Simulation summary

1. zinc blende gallium antimonide, P(Sb), neutral, 1e20 defects/cm³: HSE06 (partly with r²SCAN force constants) + T-matrix and Boltzmann transport (remark: the same calculation in r2SCAN missed its lab check) average phonon-defect scattering rate at 0.5 THz due to the mass difference only 0.026 ns⁻¹, average phonon-defect scattering rate at 1 THz due to the mass difference only 0.46 ns⁻¹, average phonon-defect scattering rate at 1.5 THz due to the mass difference only 4.1 ns⁻¹, average phonon-defect scattering rate at 2 THz due to the mass difference only 20 ns⁻¹, average phonon-defect scattering rate at 3 THz due to the mass difference only 38 ns⁻¹
2. CH2CH2CH2CH2CH2CH2 ring adsorbed on Mo(111): detailed balance with unit sticking on r²SCAN+rVV10//rev-vdW-DF2 (remark: the same calculation in rev-vdW-DF2 missed its lab check on binding energies) base-10 logarithm of the desorption rate constant in s⁻¹ at 200 °C 7.5, base-10 logarithm of the desorption rate constant in s⁻¹ at 300 °C 8.8, base-10 logarithm of the desorption rate constant in s⁻¹ at 400 °C 9.6
3. GaMe2Cl adsorbed on bare Cu(111), coverage 1.14 per nm², reacted: split into GaC2H6 (on Cu) and Cl (on Cu), 1 Ga-Cl bond opened: vdW-DF2 (remark: the same calculation in r2SCAN+rVV10 missed its lab check; counts from the monomer, though the vapour can be largely dimers) energy of reactive adsorption from the gas phase, negative for exothermic adsorption -0.58 eV
4. rhodium (Rh) in Fm-3m, La_Rh at the (111) intrinsic stacking fault: r²SCAN lanthanum Bader net charge at the nearest site to the fault plane 1.19 e, nearest-neighbour distance of La at the site closest to the fault plane 2.774 Å, lanthanum Bader net charge away from the fault (bulk-like site) 1.19 e, nearest-neighbor distance of La far from the fault 2.765 Å, relaxation volume at a bulk-like site far from the fault plane 13.2 Å^3
5. gas-phase reaction e + AlOI → AlI + O⁺ + 2e: B2GP-PLYP-D3(BJ)//ωB97X-D3(BJ) (remark: not checked against measurements) thermodynamic threshold energy at 0 K 18.13 eV
6. amorphous HfO2 with 6.7×10¹⁴ OH/cm², reaction HfCl4 → HfCl3* + Cl* at a full inhibitor layer of ethanethiol (bound by EtSH + OH* → C2H5S* + H2O; 3.3 per nm²), 1.19 nm² cell, gas at 10 Pa: transition-state theory on rev-vdW-DF2//r²SCAN+rVV10 (remark: not checked against measurements; from a constrained structure, not a true saddle; one patch of a glass that a learned potential made; the product can fall back, so it assumes a further step that takes 1 s; the top may be a constrained point on the way into the layer; with estimated vibrations) log10 of the site-normalised net rate (s⁻¹) at 150 °C, parallel reactions not considered -3.0, log10 of the site-normalised net rate (s⁻¹) at 250 °C, parallel reactions not considered -4.9, log10 of the site-normalised net rate (s⁻¹) at 350 °C, parallel reactions not considered -6.3
7. 4H-SiC in P63mc, vanadium (V, which isn't a vacancy) on Si's site next to interstitial H, 4H polytype, charge +1, C1 but nearly Cs symmetry, local vibrational mode: the highest of 2, mainly a stretch of C-H: r²SCAN (remark: rough, as the stretch pulls hard on its neighbours) harmonic vibrational frequency 3067 cm^-1, ω_harm (defect H → D) 2236 cm^-1, harmonic wavenumber for ¹²C → ¹³C isotopic substitution at a site 1.09 Å from the H atom of the defect 3060 cm^-1
8. tetragonal (P42/nmc) Hf0.5Zr0.5O2 with La on 12.5% of the cation sites and Ta on 12.5% of the cation sites, stress-free, one quasi-random Hf12Zr12La4Ta4O64 cell: PBEsol (remark: not checked against measurements; the tetragonal cell is distorted, and is tetragonal only on average) smallest pseudocubic lattice constant 5.149 Å, pseudocubic lattice parameter b_pc, with a_pc ≤ b_pc ≤ c_pc 5.164 Å, longest cell edge in the pseudocubic setting 5.192 Å
9. wurtzite AlN co-doped with Mg (8.33% of cation sites) and Hf (8.33% of cation sites), (0001) film at -1% biaxial strain, one quasi-random Al40Mg4Hf4N48 cell: r²SCAN (remark: not checked against measurements) longitudinal acoustic velocity along c (open circuit) 9.37 km s⁻¹
10. amorphous SiO2 after drying, with 1.4 free OH/nm² and exposed, strained Si centers, O atom (in CH3O; bonded to C, and to Si of the surface; accepting an H bond from O) of reacted Hf(OMe)4 (split into C3H9HfO3 (on O and Si) and CH3O (on Si)), coverage 0.69 per nm²: HSE06 ΔSCF on r²SCAN+rVV10 geometries (remark: not checked against measurements; one small patch, and a learned potential made the glass; the surface is metastable, as it has a lower form; other products may be lower) change in oxygen 1s binding energy from that of oxygen bonded to carbon and hafnium in hafnium(IV) methoxide vapour 1.12 eV
11. AlAu in P21/m, Al(i), in an open site, not as a dumbbell, lowest such form found, cell with β = 92°: r²SCAN + dilute-defect thermodynamics (remark: not checked against measurements) apparent defect formation energy at 300 °C, stoichiometric composition 1.96 eV, effective formation energy at 300 °C with 0.2 at.% excess Al 1.54 eV, effective formation energy at 300 °C with 0.2 at.% excess Au 2.52 eV
12. single Ru atom adsorbed on Nb(100): r²SCAN+rVV10 energy change on swapping places with a surface atom 0.764 eV
13. F on O's site in amorphous In-Ga oxide (In:Ga = 2:1), at an O site originally bonded to In at 2.08 Å, In at 2.14 Å, In at 2.15 Å, In at 2.40 Å: DD-PBE0 (remark: a learned potential made the glass; not checked against measurements; one site in one model) V_O filling energy per ½F2 (charge 0 vacant, +1 occupied, ε_F at the CBM, negative if energy is released) -4.51 eV, V_O filling energy per ½F2 (charge +2 vacant, +1 occupied, ε_F at the CBM, negative if energy is released) -4.83 eV
14. Ti3LiS6 in P-3m1, r2SCAN structure: PBEsol (remark: without dispersion, so weakly bound layers or chains may lie too far apart) G/A (ballistic) across (0001) 0.0535 ×10¹⁵ S/m², G/A (ballistic) across (10-10) 0.313 ×10¹⁵ S/m², G/A (ballistic) across (11-20) 0.316 ×10¹⁵ S/m², G/A (ballistic) across (10-11) 0.308 ×10¹⁵ S/m²
15. amorphous Ga2O3, Ga atom (bonded to 5 O; 3.94 Å from the defect) at an O vacancy (charge 0; the missing O was bonded to 3 Ga; nearest metals Ga at 1.3 Å, Ga at 1.7 Å, Ga at 2.4 Å, Ga at 3.3 Å and Ga at 3.7 Å): HSE06 on r²SCAN geometries (remark: such values missed their lab check; a learned potential made the glass) ⁷¹Ga C_Q -8.2 MHz
16. clean Ru(0001) surface, reaction C4H9S* → C4H8 + SH* at a full inhibitor layer of butanethiol (bound by BuSH → C4H9S* + ½ H2; 5.7 per nm²), 1.57 nm² cell: transition-state theory on r²SCAN+rVV10 (remark: this method missed its lab check on layers' densities and losses; a lower path may exist; with estimated vibrations) forward activation energy from the Arrhenius equation at 250 °C 1.66 eV, forward Arrhenius parameter lg(A/s⁻¹) at 250 °C 13.1, log10 of the first-order rate constant of the forward reaction in s⁻¹ at 250 °C -2.9